Simulation summary

[r²SCAN] CrMnB3 in Cmcm: mean atomic volume = 8.1 Å3/atom
[PBEsol] SrCoSi in P4/nmm: e-ph-limited resistivity at 300 K, minimised over current direction = 15.45 micro-ohm cm, ρ_max/ρ_min over crystal directions = 1.40, resistivity due to phonon scattering at 77 K, calculated with Ziman's formula = 2.77 micro-ohm cm, phonon-limited temperature coefficient of resistivity α (300 K) = 0.376 % per K, τ_Drude(300 K) = 22.6 fs, plasma frequency (PBEsol) = 3.36 eV
[HSE06] La3ScO6 in R-3: calculated minimum direct band gap = 5.64 eV
[r2SCAN+rVV10] RbLuCdTe3 in Cmcm: net magnetic moment μ = 0.00 μ_B/atom